{"formula": "Mo5Pt3", "sg": "Cmmm, #65", "case": "lattice parameters set to Nb5Pt3 values", "xc": "HSE03", "computed bandgap [eV]": 0.0}
{"formula": "MgIr3", "sg": "Imm2, #44", "xc": "MS-B86bl", "electronic DOS in a window of about ±0.2 eV centered on the Fermi energy [states/eV per atom]": 0.460, "average Fermi velocity [10⁵ m/s]": 5.518}
{"formula": "NaSrCaInBr6", "sg": "R3, #146", "xc": "DFT-LDA", "remark": "doubtful: it relaxed to a cell whose proportions differ from the given one's by over 8%", "V/N [Å3/atom]": 31}
{"formula": "CsLaTeSe", "sg": "R3m, #160", "xc": "PET-MAD-S 1.6 (machine-learned potential)", "remark": "without LO-TO splitting", "highest optical phonon frequency at Γ [cm^-1]": 143}
{"formula": "Pb2CdSnTe4", "sg": "P4mm, #99", "xc": "HSE06 hybrid DFT", "electronic DOS in a window of about ±0.2 eV centered on the Fermi energy [states/eV per atom]": 0.042}
{"formula": "RbCO3", "sg": "R-3c, #167", "case": "(11-20) plane strained biaxially by -1.2%", "xc": "r2SCAN meta-GGA", "remark": "doubtful: the average over energy may be far from the value at the Fermi level itself, and can even change the other way", "electronic DOS in a window of about ±0.2 eV centered on the Fermi energy [states/eV per atom]": 1.103}
{"formula": "YGaF6", "sg": "Fm-3m, #225", "case": "(001) plane strained biaxially by -2%", "xc": "r2SCAN meta-GGA", "minimum optical phonon frequency ω_min at the Γ point (imaginary modes negative) [cm^-1]": -96.47, "mean clamped-ion dielectric constant": 1.973, "isotropically averaged refractive index n(λ → ∞)": 1.405, "signed birefringence (nε − nω)": 0.003}
{"formula": "Nb5Mo", "sg": "Cmmm", "case": "-2.4% uniaxial strain along [010]", "xc": "TM", "V/N [Å3/atom]": 17}